First-principles data

Q: What does r²SCAN+rVV10 give for ZrWTe4 in P-1?
A: The net magnetic moment μ is 0.00 μB/atom.

Task: estimate the PBEsol result for a (112̄0)-oriented HfNbMn₄ surface in P6₃mc, no. 186.
Answer: surface formation energy 3.08 J/m^2

Q: What does r²SCAN+rVV10 give for RuSiO₆ in P1̄, no. 2?
A: The cell volume per atom is 14.3 Å3/atom.

Q: What does r²SCAN give for Co2Ni3In in Cm (remark: the magnetic order is undecided)?
A: The net magnetic moment μ is 0.87 μB/atom.

Q: What does r²SCAN give for Mn₃Si in P6₃/mmc, no. 194?
A: The magnetization allowing for noncollinear spins is 0.00 T and the E_FM − E_min (minimum over collinear and non-collinear orders) is 184 meV per magnetic atom.

Q: What does r²SCAN give for Ti₂Pt₃ in Cmcm, no. 63?
A: The ρ_calc is 14.51 g/cm3, the atomization energy per atom is 6.29 eV atom⁻¹ and the electronic DOS g(E_F) is 0.56 per eV per atom.

Q: What does r²SCAN+rVV10 give for Cu₈Te₆F₉ in P1, no. 1 (nonmagnetic calculation)?
A: The ρ_calc is 5.78 g/cm3, the atomization energy per atom is 3.54 eV atom⁻¹ and the electronic DOS g(E_F) is 0.107 per eV per atom.

Task: estimate the r²SCAN result for TiWN₃ in P2/m, no. 10.
Answer: cell volume per atom 9.9 Å3/atom